Simulation summary

low-density a-InGaZnO4 model with ρ = 5.53 g·cm⁻³, O atom (bonded to 1 In, 1 Ga and 1 Zn; 3.94 Å from the defect) at interstitial H (charge -1; as H on metal; nearest metals Ga at 1.6 Å, In at 2.5 Å, In at 2.5 Å, Zn at 2.6 Å and Ga at 2.6 Å) / r²SCAN (remark: not checked against measurements; a learned potential made the glass; usually not the lowest form at this charge; without the cell's charged background, about 0.2 eV higher per unit of positive charge; with the core hole its sign may differ) / initial-state O 1s binding-energy shift (relative to its element's mean in the defect-free film): -0.14 eV / initial-state O 1s binding-energy shift (relative to the same atom without the defect): 0.04 eV